Calculated properties

Formula & System & Theory & Remark & ¹⁷O quadrupolar coupling constant C_Q [MHz] \\
\hline
amorphous InGaZnO4 of low density (5.53 g/cm³) & O atom (bonded to 1 In, 1 Ga and 2 Zn; to 1 In, 1 Ga and 1 Zn without the defect; 2.58 Å from the defect) at an O vacancy (charge 0; the missing O was bonded to 1 In, 1 Ga and 1 Zn; nearest metals Ga at 1.6 Å, In at 1.8 Å, Zn at 1.9 Å, Zn at 3.1 Å and Zn at 3.1 Å) & LAK on r²SCAN geometries & such values missed their lab check; a learned potential made the glass; includes a lasting rearrangement of the glass & 5.86 \\